Computed values

Calculations on a sheet of InGaSSe (space group P63mc) (1 layer) with MACE-MPA-0+D3(BJ) (machine-learned potential) yield an energy of cleavage of 0.28 J m⁻².
Calculations on a sheet of CdCl2 (space group R-3m) (4 layers) with PBE+D3(BJ) yield an energy of cleavage of 0.20 J m⁻².
With vdW-DF-C09, we obtain for a sheet of InS (space group P63/mmc) (2 layers) an energy of cleavage of 0.39 J m⁻².
Calculations on an atomically thin sheet of O1-CoO2 (1L) with vdW-DF-cx yield an energy of cleavage of 0.53 J m⁻².